orthorhombic Ga4Zn3ScLa2 (C222), gold dopant on a zinc site (Au_Zn) (4-fold site), on 1 of 9 sublattice sites
functional: r2SCAN+SOC
remark: doubtful: it includes the strain energy of another functional's geometry
ΔE_sub: -0.84 eV